{"compound": "AlN(10-10), with one F on each top Al and one H on each top N", "system": "etch step *Al + *NH + HCl(g) + H2O(g) → *Al-Cl + *NH-H + H2O(g) (HCl splitting its H-Cl bond over Al and NH, with H2O as the proton's relay), 0.93 nm² cell", "method": "rev-vdW-DF2//r²SCAN+rVV10", "remark": "not checked against measurements; other bonds change too", "rxn energy (sep. reactants → sep. products, best site found) [eV]": 1.32}
{"compound": "CH₃CH(CH₃)NC(CH₃)NC(CH₂)CH₃* → CH₃C(CH₂)NC(CH₃)NC(CH₃)CH₃* + H* step on the Ni-terminated δ-Ni₂Si(100) slab (axes b < a < c)", "method": "optB88-vdW//rev-vdW-DF2", "remark": "not checked against measurements", "reaction energy for separately adsorbed reactants and products [eV]": 0.46}
{"compound": "H loss from cyclic CH(SiH₃)CHCHCHCH* to cyclic CH(SiH₂)CHCHCHCH* and adsorbed H on Si-terminated CoSi₂(111)", "method": "rev-vdW-DF2", "remark": "not checked against measurements", "reaction energy for separately adsorbed reactants and products [eV]": -0.79}
{"compound": "NH₂/NH-terminated amorphous Si₃N₄ (4.3 NH₂/nm², 4.3 NH/nm²)", "system": "reaction N-H* + HfCp(NMe2)3 → N-Hf(C5H5)(NMe2)2* + HNMe2 (HfCp(NMe2)3 = (cyclopentadienyl)tris(dimethylamido)hafnium) at a full inhibitor layer of methanesulfonic acid (bound by MeSO3H + NH2* → CH3SO3* + NH3; 3.4 per nm²), less one molecule per cell,, 1.16 nm² cell", "method": "HSE06-D3(BJ)//r²SCAN+rVV10", "remark": "not checked against measurements; its edge-sharing tetrahedra may be unusually reactive; one patch of a glass that a learned potential made; the slab has a lower form", "overall energy change of reaction from isolated reactants to isolated products [eV]": 0.08}
{"compound": "dissociation step *Ru(CH₂CHCH₂)(CH₂CCH₂) → *Ru(CH₂CHCH₂) + *CH₂CCH₂ on the (0001) facet of Ru", "method": "rev-vdW-DF2", "remark": "this method puts whole depositions too far uphill", "reaction energy for separately adsorbed reactants and products [eV]": 0.17}
{"compound": "SiSiSi* → Si₂* + Si* on Rh(211)", "method": "optB88-vdW//rev-vdW-DF2", "remark": "not checked against measurements; an adsorbate's atoms are at most weakly bonded to each other", "reaction energy for separately adsorbed reactants and products [eV]": -0.29}
{"compound": "AlHCl* → AlH* + Cl* on Mo(110)", "method": "rev-vdW-DF2", "remark": "this method puts whole depositions too far uphill", "reaction energy for separately adsorbed reactants and products [eV]": -0.18}
{"compound": "Si(100)-(2×1) with H-Si-Si-H surface dimers (one H per dimer atom)", "system": "reaction Si-H* + BuPO3H2 → Si-O2P(OH)Bu* + H2 (BuPO3H2 = butylphosphonic acid), 1.18 nm² cell", "method": "HSE06-D3(BJ)//r²SCAN+rVV10", "remark": "not checked against measurements", "adsorbed-product state energy with respect to the isolated reactants [eV]": -1.08, "overall energy change of reaction from isolated reactants to isolated products [eV]": -1.00, "by-product desorption energy [eV]": 0.08}
{"compound": "reaction CN* → C* + N* on Si-terminated hexagonal MoSi2(10-11)", "method": "rev-vdW-DF2", "remark": "not checked against measurements; the surface itself rearranges", "reaction energy for separately adsorbed reactants and products [eV]": 0.01}
{"compound": "fluorinated α-Al₂O₃(0001) with 15.3 F/nm²", "system": "ligand transfer F* + CCl4 → Cl* + CFCl3, which hands Cl to a top Al atom (originally bonded to 3 O and 3 F), 1.37 nm² cell", "method": "r²SCAN+rVV10", "remark": "not checked against measurements; a surface atom is also pulled from its site", "E(adsorbed products) − E(separated reactants) [eV]": 2.24}
{"compound": "methylated amorphous SiO2 (a model of SiOCH), with 2.8 Si-CH3 and 1.4 OH per nm²", "system": "reaction [C2H3O2]* + Ru(chd)(CO)3 → [C2H3O2]Ru(chd)(CO)2* + CO (Ru(chd)(CO)3 = tricarbonyl(1,3-cyclohexadiene)ruthenium) at a full inhibitor layer of acetic acid (bound by AcOH + OH* → C2H3O2* + H2O; 0.7 per nm²), 1.45 nm² cell", "method": "rev-vdW-DF2//r²SCAN+rVV10", "remark": "not checked against measurements; one patch of a glass that a learned potential made; the slab may have a lower form", "adsorbed-product state energy with respect to the isolated reactants [eV]": 1.09, "overall energy change of reaction from isolated reactants to isolated products [eV]": 1.20}
{"compound": "dissociation step *Si(CH₃)(CHCH₂) → *SiCH₃ + *CH₂CH on the (111) facet of Cu", "method": "RPBE//rev-vdW-DF2", "remark": "not checked against measurements", "reaction energy for separately adsorbed reactants and products [eV]": 0.65}
{"compound": "CH₃CHOH* → CH₃CHO* + H* on W(110)", "method": "r²SCAN+rVV10//rev-vdW-DF2", "remark": "not checked against measurements", "reaction energy for separately adsorbed reactants and products [eV]": -1.49}
{"compound": "the reaction SiCl3N(CH3)2* → N(CH3)2* + SiCl3* on Ru/Si-terminated CsCl-type RuSi(110)", "method": "optB88-vdW//rev-vdW-DF2", "remark": "not checked against measurements", "reaction energy for separately adsorbed reactants and products [eV]": -0.52}
{"compound": "organosilicate glass (SiCOH) with CH2 as a quarter of its bridges (modelled as Si32C16O48H32)", "system": "reaction Si-C + HCl → Si-Cl + H-C of one molecule with one Si-C bond, at one 1.85 Å bond picked as typical, with the attacked Si bonded to 2 O and 2 C, and the leaving C to 2 H and 2 Si at angles of 110°, 110° and 111° to the bond", "method": "r²SCAN+rVV10", "remark": "this method missed its lab check on reaction energies; the glass is a bond-switching model", "reaction energy relative to the gas-phase molecule and the pristine glass (negative = exothermic) [eV]": -0.10}
{"compound": "scission of Al(C₂H₅)F₂* into Al(C₂H₅)F* and F* on γ-TiAl(110) terminated by Al", "method": "RPBE//rev-vdW-DF2", "remark": "this method puts whole depositions too far uphill", "reaction energy for separately adsorbed reactants and products [eV]": 0.44}
{"compound": "COH(ads) → CO(ads) + H(ads) on Si-terminated TaSi₂(10-12)", "method": "optB88-vdW//rev-vdW-DF2", "remark": "not checked against measurements", "reaction energy for separately adsorbed reactants and products [eV]": -0.79}
{"compound": "a-HfO₂ with an OH site density of 6.7 sites/nm²", "system": "reaction O-H* + MoO2Cl2 → O-MoO2Cl* + HCl at a full inhibitor layer of trimethoxy(propyl)silane (bound by Si(nPr)(OMe)3 + H* → SiC5H13O2* + CH4O; 2.5 per nm²), less one molecule per cell,, 1.19 nm² cell", "method": "HSE06-D3(BJ)//r²SCAN+rVV10", "remark": "not checked against measurements; one patch of a glass that a learned potential made", "adsorbed-product state energy with respect to the isolated reactants [eV]": -1.26}
{"compound": "Ir(acac)2* + O* → Ir(CH₃C(O)CC(CH₃)O)(acac)* + OH* on Ir(211)", "system": "acac: acetylacetonate", "method": "optB88-vdW//rev-vdW-DF2", "remark": "this method puts whole depositions too far uphill", "reaction energy for separately adsorbed reactants and products [eV]": -0.29}
{"compound": "the reaction SiI2CH3* → CH3* + SiI2* on Si-terminated tetragonal WSi2(112)", "method": "rev-vdW-DF2", "remark": "not checked against measurements; a pose with a barely broken bond is lower", "reaction energy for separately adsorbed reactants and products [eV]": -0.33}
{"compound": "reaction Ti(N(CH3)2)2Cl2* + Si* → Ti(N(CH3)2)2Cl* + SiCl* on Si-terminated C54-TiSi2(111)", "method": "rev-vdW-DF2", "remark": "this method puts whole depositions too far uphill; the surface itself rearranges", "reaction energy for separately adsorbed reactants and products [eV]": 0.43}
{"compound": "surface reaction CHCNCH_ads → CHNCC_ads + H_ads on CoAl(110), Al/Co termination", "method": "rev-vdW-DF2", "remark": "not checked against measurements", "reaction energy for separately adsorbed reactants and products [eV]": 0.28}
{"compound": "hydroxylated monoclinic ZrO2(-111), with 4.5 bridging OH per nm²", "system": "reaction Ru(tmm)(CO)3 → Ru(tmm)(CO)2* + CO (Ru(tmm)(CO)3 = tricarbonyl(trimethylenemethane)ruthenium), 1.33 nm² cell", "method": "HSE06-D3(BJ)//r²SCAN+rVV10", "remark": "not checked against measurements", "adsorbed-product state energy with respect to the isolated reactants [eV]": 0.25, "overall energy change of reaction from isolated reactants to isolated products [eV]": 0.31, "by-product desorption energy [eV]": 0.06}
{"compound": "hydrogenated amorphous SiCN with 39 atomic percent hydrogen (simulated as Si₃₆N₂₂C₂₈H₅₄)", "system": "reaction Si-C + HBr → Si-Br + H-C of one molecule with one Si-C bond, at one 1.89 Å bond picked for a low transition state, with the attacked Si bonded to 1 H, 2 N and 1 C, and the leaving C to 1 H and 3 Si at angles of 99°, 112° and 124° to the bond", "method": "r²SCAN on r²SCAN+rVV10 geometries", "remark": "the same calculation in r2SCAN+rVV10 missed its lab check on reaction energies; the glass is a bond-switching model", "reaction energy relative to the gas-phase molecule and the pristine glass (negative = exothermic) [eV]": -0.48}
{"compound": "a-TiO₂ with an OH site density of 4.1 sites/nm²", "system": "reaction [C2H3O2]* + MoO2Cl2 → Cl* + [C2H3O2]MoO2Cl* at a full inhibitor layer of acetic acid (bound by AcOH + OH* → C2H3O2* + H2O; 4.1 per nm²), less one molecule per cell,, 1.46 nm² cell", "method": "optB88-vdW//r²SCAN+rVV10", "remark": "not checked against measurements; one patch of a glass that a learned potential made", "adsorbed-product state energy with respect to the isolated reactants [eV]": -0.64}
{"compound": "the reaction CH2NH2* → CHNH2* + H* on Al/Ir-terminated IrAl(110)", "method": "RPBE//rev-vdW-DF2", "remark": "not checked against measurements", "reaction energy for separately adsorbed reactants and products [eV]": -0.36}
{"compound": "the reaction CH3N(C)CH2* → CH3N(C)CH* + H* on Co(0001)", "method": "optB88-vdW//rev-vdW-DF2", "remark": "not checked against measurements", "reaction energy for separately adsorbed reactants and products [eV]": 0.08}
{"compound": "fragmentation of surface-bound CH₂C into surface-bound CH₂ and a carbon adatom on the silicon-terminated (011) face of MnP-type RhSi (axes chosen so that b < a < c)", "method": "r²SCAN+rVV10//rev-vdW-DF2", "remark": "not checked against measurements", "reaction energy for separately adsorbed reactants and products [eV]": 1.04}
{"compound": "reaction Mo((CH3)3CN)(NH)* → Mo((CH3)3CN)* + NH* on Mo/N-terminated β-Mo2N(001)", "method": "rev-vdW-DF2", "remark": "this method puts whole depositions too far uphill; the program warned about an electronic state", "reaction energy for separately adsorbed reactants and products [eV]": 0.88}
{"compound": "the reaction Ti(NH3)I* → Ti(NH2)(HI)* on N/Ti-terminated TiN(100)", "method": "rev-vdW-DF2", "remark": "this method puts whole depositions too far uphill", "reaction energy for separately adsorbed reactants and products [eV]": 1.26}
{"compound": "reaction CHCC* → CCC* + H* on Si-terminated ZrSi2(021) (axes c < a < b)", "method": "RPBE//rev-vdW-DF2", "remark": "not checked against measurements", "reaction energy for separately adsorbed reactants and products [eV]": 0.48}
{"compound": "reaction Ni(CH₂CHCH₂)* + H* → Ni* + CH₃CHCH₂* on Ni/Si-terminated NiSi(111)", "method": "rev-vdW-DF2", "remark": "this method puts whole depositions too far uphill", "reaction energy for separately adsorbed reactants and products [eV]": -0.03}